{"compound": "ordered In0.75Ga0.25Te0.25Se0.75", "space_group": "P3m1", "method": "PET-MAD-S 1.6+D3(BJ) (machine-learned potential)", "volume [Å^3/atom]": 29.4}
{"compound": "4H-SiC", "system": "substitutional nitrogen impurity at the carbon site (site 2 of 2), 1 of 16 replaced", "method": "DFT-r2SCAN", "remark": "doubtful", "net magnetic moment of the simulation cell (spin only) [Bohr magnetons]": 0.184, "maximum local spin moment [Bohr magnetons]": 0.013}
{"compound": "CuSn4", "space_group": "Ccce", "system": "(110) face, slab thickness = 11.1 Å", "method": "DFT (LDA)", "remark": "doubtful: it includes the strain energy of another functional's geometry", "surface energy γ [J/m2]": 0.63}
{"compound": "KNO3-IV", "system": "(010) face, slab thickness = 5.3 Å", "method": "DFT (LDA)", "electron affinity [eV]": 2.88}